Sc2AsBi (space group P4/mmm) was studied in DFT (LDA), where its near-Fermi-level density of states (DOS, window half-width ≈ 0.2 eV) equals 0.155 states/eV per atom and its mean Fermi velocity ⟨vF⟩ equals 5.858 10⁵ m/s. Within DFT-PBEsol, AuAgPdSn (space group Ama2) (using the AuCuPdSn cell parameters) is found to have a near-Fermi-level density of states (DOS, window half-width ≈ 0.2 eV) of 0.356 states/eV per atom. Within DFT (r2SCAN), InGa3BAs5 (space group R3m) (under 2 GPa) is found to have a near-Fermi-level density of states (DOS, window half-width ≈ 0.2 eV) of 0.026 states/eV per atom. Within DFT (LDA), Lu2C (space group P-3m1) (using the Sc2C cell parameters) is found to have a near-Fermi-level density of states (DOS, window half-width ≈ 0.2 eV) of 0.785 states/eV per atom and a mean Fermi velocity ⟨vF⟩ of 2.435 10⁵ m/s. MnB4 (space group Pnnm) (uniaxial [100] strain of +2.25%, laterally clamped) was studied in r2SCAN+rVV10, where its near-Fermi-level density of states (DOS, window half-width ≈ 0.2 eV) equals 0.118 states/eV per atom, its electron spin polarization in an energy window around EF equals -20.41 % and its maximum site-projected spin moment equals 0.707 μB. TaW2S6 (space group Cm) (-0.8% strain applied along the [010] axis) was studied in r2SCAN+D3(BJ), where its near-Fermi-level density of states (DOS, window half-width ≈ 0.2 eV) equals 0.294 states/eV per atom, its strain energy per atom equals 0.918 meV atom⁻¹ and its uniaxial stress (tension positive) equals -1.854 GPa. AgF2 (space group Cmce) ((010) in-plane biaxial strain of +1.5%, no out-of-plane cell relaxation) was studied in HSE06+D3(BJ), where its near-Fermi-level density of states (DOS, window half-width ≈ 0.2 eV) equals 0.369 states/eV per atom, its strain energy per atom equals 2.588 meV atom⁻¹ and its average in-plane normal stress (+ tensile, − compressive) equals 1.959 GPa. Within DFT (LDA), Fe6AlGe2 (space group P-62m) is found to have a near-Fermi-level density of states (DOS, window half-width ≈ 0.2 eV) of 0.790 states/eV per atom, an electron spin polarization in an energy window around EF of -47.27 % and a maximum site-projected spin moment of 2.279 μB. Within DFT (LDA), WCo4Pt (space group F-43m) is found to have a near-Fermi-level density of states (DOS, window half-width ≈ 0.2 eV) of 1.497 states/eV per atom, an electron spin polarization in an energy window around EF of -54.04 % and a maximum site-projected spin moment of 0.586 μB. Within DFT (r2SCAN), V4Mn4Co (space group I4/mmm) (remark: doubtful) is found to have a near-Fermi-level density of states (DOS, window half-width ≈ 0.2 eV) of 0.702 states/eV per atom, an electron spin polarization in an energy window around EF of 16.76 % and a maximum site-projected spin moment of 2.913 μB. NiAs-type AlAs (space group P6_3/mmc) was studied in LDA+SOC, where its near-Fermi-level density of states (DOS, window half-width ≈ 0.2 eV) equals 0.195 states/eV per atom and its mean Fermi velocity ⟨vF⟩ equals 6.784 10⁵ m/s. Within DFT (r2SCAN), LuCo2Ga2 (space group I4/mmm) is found to have a near-Fermi-level density of states (DOS, window half-width ≈ 0.2 eV) of 0.483 states/eV per atom.